Simulation summary

crystal	space group	system	method	remark	top zone-centre optical mode [cm^-1]
alpha-Ti	-	+1% uniaxial strain along [1-100]	GFN1-xTB (tight binding)	without LO-TO splitting	306
Ge₂CO₂	#119	-	DFT (LDA)	without LO-TO splitting	805